ordered CdBeS1.5Se0.5 (No. 160), uniaxial strain ε = -1% along [1-100] / sX-LDA / calculated minimum vertical band gap 2.173 eV
Cs5H3F2 (No. 12) / rev-vdW-DF2 / volume per atom 30 Å³ per atom
Sr2AlO3H (I4mm) / hybrid DFT (HSE06) / calculated VBM–CBM gap 5.2 eV
CrTi3N4 (No. 221) / DFT (PBEsol) / Voigt-Reuss-Hill Poisson ratio ν_VRH 0.240 / polycrystalline P-wave velocity 9.680 km/s / isotropic aggregate VS 5.660 km/s / elastic Debye temperature θD 895.4 K
ordered Cd0.25Zn0.75Se0.75Te0.25 (No. 25), uniaxial strain ε = +1.2% along [010] / PET-OMat-S (machine-learned potential) / lowest zone-centre optic mode frequency (negative when imaginary) 46.04 cm-1
ordered AlP0.25As0.75 (No. 12) / DFT (PBEsol) / compression modulus 93 GPa
Pb2AlTaO6 (Fm-3m), at 1.5 GPa / DFT (LDA) / calculated minimum vertical band gap 2.642 eV
CdMg2TeSe2 (No. 9) / SevenNet-0 (machine-learned potential) / volume per atom 30 Å³ per atom
NbTa2Mo3C6 (No. 164) / PET-OMAD-S (machine-learned potential) / formation enthalpy -0.3 eV/atom
MgCdHg2S4 (I-42m) / HISS / elastic Debye temperature θD 215.7 K
Ga7P2As3Sb2 (No. 160), keeping the In7P2As3Sb2 lattice / HSEsol / calculated VBM–CBM gap 0.0 eV
GaHfSc2 (No. 123) / DFT (PBEsol) / mean ρ0 × λ over crystal directions 12.92 10⁻¹⁶ Ω m² / ρ0λ within the basal plane 11.02 10⁻¹⁶ Ω m² / ρλ product along [001] 19.70 10⁻¹⁶ Ω m² / Voigt-Reuss-Hill Poisson ratio ν_VRH 0.244 / polycrystalline P-wave velocity 4.731 km/s / isotropic aggregate VS 2.754 km/s
Ca2AuBi (Fm-3m), -2.25% biaxial strain in the (001) plane, other dimensions held / SOGGA / lowest zone-centre optic mode frequency (negative when imaginary) 41.90 cm-1
PtRhTi2 (No. 123) / MACE-MPA-0 (machine-learned potential) / highest phonon frequency at q = 0 for the cell used in the calculation 270.3 cm-1
Cd3LiRbO4 (No. 8) / DFT (PBEsol) / calculated minimum vertical band gap 0.775 eV
Sr2ZnAl3 (Cm) / mBEEF / calculated VBM–CBM gap 0.0 eV
Ga4Re3MnSi4 (No. 107) / DFT (r2SCAN) / calculated VBM–CBM gap 0.2 eV
Na2FrAsO4 (No. 121) / DFT (r2SCAN) / formation enthalpy -1.8 eV/atom
ZnAuNd2Si2 (No. 187), under an applied pressure of 4 GPa / optB88-vdW+U+SOC / calculated VBM–CBM gap 0.0 eV
RbBaCO3F (P-6m2) / HISS+SOC / calculated VBM–CBM gap 6.6 eV
HgCu2I4 (No. 111) / DFT (PBEsol) / CBM effective mass 0.22 m₀
ThNa2Sb2 (No. 164) / PET-OMat-S (machine-learned potential) / volume per atom 32 Å³ per atom
V3W (Fm-3m) / hybrid DFT (HSE06) / calculated VBM–CBM gap 0.0 eV
MoFe2ScN (P4/mmm), on the lattice of MoFe2GaN / hybrid DFT (HSE06) / calculated VBM–CBM gap 0.0 eV